DFT (r2SCAN) gives Nb5MoB12 in #191 a G of 198 GPa and a Young modulus of 487 GPa.
r2SCAN+D4 predicts that ZrO(SeO3) in #62 has a G of 37 GPa and a Young modulus of 95 GPa.
DFT (r2SCAN) predicts that SrMgZnN2 in #156 has a G of 80 GPa and a Young modulus of 193 GPa.
DFT (r2SCAN) gives Gd2Y2O4TeF2 in P21/c a G of 46 GPa and a Young modulus of 118 GPa.
DFT (r2SCAN) predicts that Co4Rh2O9 in P-3c1 has a G of 143 GPa and a Young modulus of 364 GPa.
r2SCAN+rVV10 predicts that PtHgSb in #216 has a G of 17 GPa and a Young modulus of 47 GPa.
DFT (r2SCAN) gives Mn2Fe2Al2Si5 in P-4c2 a G of 122 GPa and a Young modulus of 284 GPa.
DFT (r2SCAN) gives LiAsTe2 in #148 a G of 8 GPa and a Young modulus of 20 GPa.